{"formula": "Al5Ni4Co3Ti2", "sg": "P4mm", "case": "iridium dopant on a cobalt site (site 2 of 3), 16.7% Ir", "xc": "HSE06", "density of states N(E) averaged over approximately EF ± 0.4 eV [states/eV per atom]": 0.384}
{"formula": "InPd3", "sg": "Pm-3m", "case": "gold dopant on an indium site, 1 in 8", "xc": "PBEsol", "density of states N(E) averaged over approximately EF ± 0.4 eV [states/eV per atom]": 0.815}